First-principles data

- clean nickel (111) surface, ordered monolayer of the phosphonic acid C6H7O3P (R-PO(OH)2 → RPO3* + H2, R = phenyl), 3.85 molecules per nm², 2 per cell: rev-vdW-DF2 (remark: not checked against measurements) ΔE_rxn per molecule (vs uncoated surface + gas, negative if favourable) -1.17 eV, ΔE_rxn per unit area (vs uncoated surface + gas, negative if exothermic) -4.5 eV/nm², bare-surface work function Φ_0 5.36 eV
- monoclinic ZrO2, chromium at the zirconium position, charge -2, spin 2, about C1 symmetry: r²SCAN on HSE06 geometries net spin magnetization summed over all Cr sites 3.66 electrons, net spin magnetization summed over all O sites 0.25 electrons, net spin magnetization summed over all Zr sites 0.09 electrons
- α-Al2O3 (R-3c), Si on Al's site next to interstitial O, charge +1, C1 symmetry: RPBE at r²SCAN's lattice ⟨d(Si–O)⟩ over 2 O neighbors of the defect Si 1.689 angstrom, bond length r(O–O) in the defect center 1.424 angstrom
- HfOF2 in amorphous form, ligand transfer F* + Si(CH3)4 → CH3* + SiF(CH3)3, which hands CH3 to a top Hf atom (originally bonded to 6 F), 1.39 nm² cell: rev-vdW-DF2//r²SCAN+rVV10 (remark: not checked against measurements; one site of one small amorphous model) adsorption energy of the unreacted molecule (negative = exothermic) -0.62 eV, overall reaction energy, separated reactants to separated products 0.76 eV, E(adsorbed products) − E(separated reactants) 0.17 eV, E_des of the gaseous product 0.59 eV
- clean GaAs(110) slab, surface Ga atom (bonded to 3 As, and to Cl of the adsorbate; 0.4 Å below the adsorbate-free surface's top heavy atom) beside intact adsorbed AlMe2Cl, coverage 0.74 per nm²: r²SCAN+rVV10 shortest Ga–As bond 2.44 angstrom, distance from Ga to its farthest bonded As neighbor 2.45 angstrom, substrate–adsorbate bond distance d(Ga–Cl) 2.45 angstrom
- uncovered (10-10) face of ZnO in the wurtzite structure, reaction SiH2(NEt2)2 → SiH2(NEt2)* + NEt2* (dissociative adsorption), 1.34 nm² cell: rev-vdW-DF2//r²SCAN+rVV10 (remark: r2SCAN+rVV10 missed its lab check on barriers; a higher saddle may lie on the way; crowded by its periodic images; the saddle may be that of another motion) surface reaction barrier from the adsorbed reactant, E_act 0.90 eV, TS energy vs. separated reactants -1.71 eV, activation energy of the reverse reaction 0.01 eV
- reaction Hf(CH3O)(MeCp)(CH3)* → Hf(MeCp)(CH3)* + CH3O* on Si-terminated HfSi(210) (axes b < c < a): RPBE//rev-vdW-DF2 activation energy (E_a) relative to the adsorbed reactant state 1.34 eV
- LaF3(0001), ligand transfer F* + AlCl(CH3)2 → Cl* + AlF(CH3)2, which hands Cl to a top La atom (originally bonded to 9 F; already with 2 Cl in place of as many F), 1.33 nm² cell: RPBE//r²SCAN+rVV10 (remark: not checked against measurements) ΔE of the deepest bound state found vs. the separated reactants -1.01 eV, ΔE_rxn from the most strongly bound state found to the separated products 0.91 eV
- reaction Ru(Me-amd)2(CO)2* → Ru(Me-amd)(CO)2* + Me-amd* on Ru(10-15) precovered with 5.9 O per nm², 1.69 nm² cell, Me-amd: N,N'-dimethylacetamidinate: RPBE//rev-vdW-DF2 (remark: the layer rearranges into a higher form than its reference, and a lower one may exist; the search may have missed a lower arrangement of the layer; the reactant is unbound in this method, so this means little) activation energy (E_a) relative to the adsorbed reactant state 0.02 eV
- ZnMgO2 (Pmc2_1, No. 26), iridium at the magnesium position, an ordered alloy: HSE ZPL of the conduction-band-to-defect transition (initial charge state +2) 2.16 eV, E_rel (e⁻ capture at q = +2) 1.19 eV, ⟨ħω⟩ (e⁻ capture, initial q = +2) 79 meV, lower-bound Huang-Rhys factor for capture of an electron by the defect with charge +2 15.1, classical electron capture barrier for charge state +2 0.20 eV, emission maximum assuming radiative electron capture by a center of charge +2 0.97 eV
- water-induced Si–O bond scission in aqueous Si(OH)2F-OSiH3 (a molecular model of SiO2), 2 further explicit waters, in pure water, associative path: LC-ωPBE-D3(BJ)/SMD//B3LYP-D4 (remark: this method missed its lab check) activation free energy at 25 °C (largest rise from the reactants or any earlier minimum) 61.3 kJ mol⁻¹, common logarithm of the transition-state theory (TST) rate per bond per second in pure water at 25 °C 2.1
- *CH3CH2I → *CH3CHI + *H on PF3*-precovered Rh(111), 3.0 PF3* nm⁻², 1.01 nm² cell: rev-vdW-DF2 (remark: this method missed its lab check on clean surfaces' barriers; the barrier may be too high, as the path starts above the reactants' lowest state; only an estimate, as no saddle converged; a reactant or product has no intact minimum; further bonds break past the saddle) activation energy (E_a) relative to the adsorbed reactant state 0.81 eV
- SiMe3(NMe2) adsorbed on fluorinated MgO(111), with 13.1 bridging F per nm², coverage 1.09 per nm², intact: ωB97M-V//r²SCAN+rVV10 (remark: not checked against measurements) E_ad (negative values indicate attraction to the surface) -0.47 eV
- OH-terminated α-cristobalite SiO2(101) with 4.9 single Si-OH groups per nm², band of the O-H stretch of weakly hydrogen-bonded OH bonded to Si (the lower in wavenumber of 2 such; one mode per cell) at the reacting site before the step Zr-O-H* + HfCl4 → Zr-O-HfCl3* + HCl (earlier: ZrCl4 binds at O-H and loses Cl as HCl, then H2O replaces the grafted group's Cl with OH, releasing HCl (three times)), 1.6 nm² cell: GGA-PBEsol (remark: such values missed their lab check in r2SCAN+rVV10) harmonic normal-mode frequency 3479 cm^-1
- amorphous Hf2Si2O5N2 network, one N2 molecule, at one cell's bottleneck, in a ring of 3 Hf, 1 Si, 3 N and 1 O atoms, centred 2.15 Å from the nearest atom of the undisturbed glass, closest contact N to N 2.34 Å: rev-vdW-DF2 on r²SCAN+rVV10 geometries (remark: not checked against measurements; a learned potential made the glass; for the intact gas, which may also react with the glass; the gas is partly an ion, which semilocal DFT favours) percolation barrier for permeation through the glass, measured from the free gas 2.61 eV, percolation barrier for diffusion through the glass, measured from the deepest site 2.44 eV
- gas-phase ligand exchange MoCp2Cl2 + AlCl3 → MoCpCl3 + AlCpCl2: ωB97X-D3(BJ) S(products) − S(reactants) at 298 K and 1 bar 50.4 J/(mol K), ZPE contribution to the enthalpy of reaction -6.8 kJ mol⁻¹